First-principles data

With r²SCAN, we obtain for Mg3CuAu2In3 (P-62m) a bulk modulus of 78 GPa.

With r²SCAN, we obtain for CaBe2Ge2-type LaNi2As2 a bulk modulus of 124 GPa.